Calculated properties

Fe$_9$Ni$_2$Pt [P4/mmm], Cu at the Fe position (Cu$_{\mathrm{Fe}}$) (next to 8 Fe), sublattice concentration 1/18 / r2SCAN (remark: doubtful: the cells may differ in a second way, such as a distortion that only some of them made, so their differences needn't come from the stated change) / net spin magnetic moment per cell 50.79 Bohr magnetons
AlAs$_3$Ga$_3$P [Pmm2], neutral Ga-on-P antisite defect (Ga$_{\mathrm{P}}$), 32 atoms/cell / WC (remark: doubtful) / net spin magnetic moment per cell 0.252 Bohr magnetons / largest atomic spin magnetic moment 0.030 Bohr magnetons
CaN$_4$P$_2$ [Cc], Mo at the P position (Mo$_{\mathrm{P}}$) (site 2 of 2), sublattice concentration 1/8 / PBEsol / net spin magnetic moment per cell 1 Bohr magnetons
Ba$_2$NiO$_6$U [Fm$\bar{3}$m], neutral Li at an interstitial site (Li$_{\mathrm{i}}$), 40 atoms/cell / PBEsol / net spin magnetic moment per cell 9 Bohr magnetons / largest atomic spin magnetic moment 1.461 Bohr magnetons
ZnMoO4 [C2/m], N substituting for O (site 3 of 5), 1 in 16 / r2SCAN / net spin magnetic moment per cell 1 Bohr magnetons / largest atomic spin magnetic moment 0.688 Bohr magnetons
O$_8$RbS$_2$Tl [R32], vanadium at the S position, sublattice concentration 1/8 / PBEsol / net spin magnetic moment per cell 0.997 Bohr magnetons / largest atomic spin magnetic moment 0.175 Bohr magnetons
Br$_6$Cs$_2$U [Fm$\bar{3}$m], Ta at the U position (Ta$_{\mathrm{U}}$), sublattice concentration 1/4 / PBEsol+U / net spin magnetic moment per cell 7 Bohr magnetons / largest atomic spin magnetic moment 1.933 Bohr magnetons
Li$_2$Na$_2$O$_4$Ru [C2/m], Mg at the Li position (Mg$_{\mathrm{Li}}$), sublattice concentration 1/6 / r2SCAN+rVV10 (remark: not the ground state) / net spin magnetic moment per cell 5 Bohr magnetons / largest atomic spin magnetic moment 1.083 Bohr magnetons